1. low-density amorphous InGaZnO<sub>4</sub> (5.24 g/cm³), In atom (neighbours O at 2.10, 2.12, 2.14, 2.20 and 2.23 Å; nearest metal Zn at 3.01 Å; 3.61 Å from the defect) at an O vacancy holding one H (charge 0; as H on metal; the missing O was bonded to 1 In, 1 Ga and 1 Zn; nearest metals Ga at 1.7 Å, Zn at 1.9 Å, Zn at 2.9 Å, In at 3.1 Å and In at 3.6 Å): r2SCAN (remark: a learned potential made the glass; it may ionize in a larger cell) atomic s spin population ρ<sub>s</sub> in the PAW sphere 0.007 electrons, p contribution to the atom's net spin in its projector augmented-wave (PAW) sphere 0.001 electrons, d-projected spin population within the atomic PAW sphere 0.000 electrons